r2SCAN+rVV10 run on a 5-atom Bi cluster on Ru(0001), with a full layer of H in fcc hollows, lowest flat-lying form finished: shortest intracluster Bi–Bi distance = 3.09 Å, shortest interatomic distance to H in the surface = 2.29 Å, overall charge state of the cluster from Bader charge analysis = 1.34 e, net spin magnetization of the cluster by Hirshfeld partitioning = 0.0 Bohr magnetons, adhesion energy of the cluster to the support, without cluster relaxation energy (positive = attractive) = 7.30 eV
rev-vdW-DF2 run on Fe_4 cluster supported on a MoSe2 monolayer, unreacted on the surface (remark: the same calculation in r2SCAN+rVV10 missed its lab check; rests on an intact structure that is metastable against reacting with the surface; the flat form isn't level) finished: E_upright/heaped − E_flat = -0.58 eV
HSE06 ΔSCF on r2SCAN geometries run on indium(III) phosphide, O(P)–P(In), charge +3, atom: In with 3 P at 2.50 to 2.51 Å, 2.9 Å from the defect (remark: such values missed their lab check, which had only other elements; one k-point can split like atoms by about 0.3 eV) finished: ΔBE(In 3d) vs. defect-free bulk = 1.26 eV
r2SCAN meta-GGA run on amorphous Ga-Zn oxide (Ga:Zn = 1:1), Zn atom (neighbours O at 1.89, 1.98, 1.99 and 2.20 Å; nearest metal Ga at 2.82 Å; 2.29 Å from the defect) at an O vacancy (charge +2; the missing O was bonded to 2 Ga and 1 Zn; nearest metals Ga at 1.7 Å, Ga at 2.0 Å, Zn at 2.3 Å, Ga at 2.6 Å and Ga at 2.7 Å) (remark: such values missed their lab check; a learned potential made the glass) finished: C_Q(⁶⁷Zn) = 30.0 MHz, asymmetry parameter η of the electric field gradient tensor = 0.45
r2SCAN+rVV10 run on OH-terminated amorphous SiO2 (4.1 OH nm⁻²), reaction O-H* + O-GeBr3* → (O)2GeBr2* + HBr (later ligand exchange; following O-H* + GeBr4 → O-GeBr3* + HBr; the grafted Ge is bonded to one O of the surface), A_cell = 1.45 nm² (remark: one patch of a glass that a learned potential made) finished: lower bound for the imaginary frequency ν‡ at the saddle point = 290 cm^-1
HISS run on Si vacancy near the SiO2/Si0.5Ge0.5(001) interface (Si0.5Ge0.5 strained to Si), 0.9 Å into the Si0.5Ge0.5 from interface 1, at a site bonded to 1 Ge + 2 O + 1 Si (remark: one site in one model; shallow levels aren't counted; the defect moves or rebonds away from this site) finished: stable charge state at the VBM of Si0.5Ge0.5 = 0.00 e, favored charge state under n-type-limit conditions, EF = EC of Si0.5Ge0.5 = -1 e
harmonic transition-state theory on optB88-vdW//rev-vdW-DF2 run on HCOOH(ads) → COOH(ads) + H(ads) on Mo(321) at a C6H6 precoverage of 1.2 nm⁻², slab cell with a surface area of 1.67 nm² (remark: the same calculation in rev-vdW-DF2 missed its lab check on clean surfaces' barriers) finished: base-10 logarithm of the forward reaction rate constant in s⁻¹ at 200 °C = 10.2, base-10 logarithm of the forward reaction rate constant in s⁻¹ at 300 °C = 10.7, base-10 logarithm of the forward reaction rate constant in s⁻¹ at 400 °C = 11.0, log10 of the site-normalized backward rate constant in s⁻¹ at unit coverages, 300 °C = 4.2
r2SCAN meta-GGA run on gallium(III) nitride, B(Ga)–Cd(Ga), charge -1, C1 symmetry, local vibrational mode: the 2nd highest of 7 (remark: may lie within the host's longitudinal optical band) finished: ω_harm = 766 cm^-1, harmonic LVM frequency for ¹⁰B instead of ¹¹B at the defect B site = 777 cm^-1
DFT-LDA run on polar orthorhombic (Pca21) ZrO2 with Ba on 6.25% of the cation sites and compensating vacancies on 3.12% of the O sites, clamped to the polar phase's (111) plane at 0% biaxial strain, in its own lowest orientation, one quasi-random Zr30Ba2O62 cell (remark: not checked against measurements) finished: energy relative to the polar o-phase (Pca2_1) film = 0.0 meV per formula unit
PBEsol on rescaled r2SCAN geometries run on titanium disilicide in Fddd, suspended 1.28 nm diameter [001]-oriented nanowire, a shortest and c longest, Ti26Si52 per period, 78 atoms in total (remark: partly reconstructed from the ideal cut; functionals differ widely on its moments) finished: g(EF), electronic density of states per atom at the Fermi level = 0.389 states/(eV atom)
harmonic transition-state theory on rev-vdW-DF2 run on the reaction CH3CH2I* → CH2CH2I* + H* on Rh(111) precovered with 9.9 F per nm², 1.01 nm² cell (remark: this method missed its lab check on clean surfaces' barriers; the barrier may be too high, as the path starts above the reactants' lowest state; any barrier to entering the layer is left out) finished: log10 of the reactive sticking probability at 300 °C, assuming no blocking by the layer = 0.0
r2SCAN+rVV10 run on initially clean Ag(111) after adsorption of 3.5 N atoms per nm², 0.86 nm² slab cell (remark: a rebuilt layer, which a real surface needn't reach; this method missed its lab check on level shifts) finished: vacuum level relative to the Fermi level = 4.91 eV, Δφ vs. the unmodified surface = 0.41 eV
DFT (PBEsol) run on perovskite BaZrO3 with 1 Ga and 1 Ta both substituting for Zr per 8 formula units, zero-stress geometry in P4/m, lowest-energy atomic arrangement found, axes chosen so that apc ≤ bpc ≤ cpc (remark: not checked against measurements) finished: a-axis length = 4.137 Å, unit cell parameter b = 4.137 Å, c-axis length = 4.150 Å, cell volume per formula unit = 71.03 Å³, average bond angle at anions shared by neighboring octahedra = 175.3 °
PBEsol on HSE06 geometries run on cassiterite (stannic oxide), Ga(Sn)–Ga(Sn), charge -1, spin 1/2, about Cs symmetry, nucleus: Sn with 6 O at 2.05 to 2.10 Å, 3.64 Å from the atom with the most spin (remark: the isotropic part lacks core polarization) finished: isotropic ¹¹⁹Sn hyperfine coupling constant A_iso = 29.8 MHz, axial component b of the tin-119 hyperfine tensor (A∥ = A_iso + 2b) = -0.40 MHz
r2SCAN meta-GGA run on 4H-silicon carbide, complex of a vanadium substitutional on Si and the Si vacancy, Si_h–Si_k site pair, M(q = -2) = 1 μ_B, M(q = -3) = 0 μ_B (remark: the spin is unsure; may be a broken-symmetry spin state; such energies were too low in their lab check) finished: vertical defect-to-conduction-band transition energy, initial charge -3 = 0.46 eV, vertical emission energy for radiative hole capture at charge state -3 = 2.14 eV
r2SCAN on r2SCAN+rVV10 geometries run on a-GeSe2, one Xe atom, at the limiting aperture of a single model cell, centered 2.5 Å from the closest atom of the undeformed glass, with a nearest contact of 3.16 Å from diffusant Xe to network Se (remark: not checked against measurements; a learned potential made the glass; the top is approximate, as no saddle converged) finished: permeation activation energy EP (maximum along the most favorable pathway through the glass, measured from the free gas) = 1.66 eV, diffusion activation energy ED (maximum along the most favourable pathway through the glass, measured from the most stable site) = 1.60 eV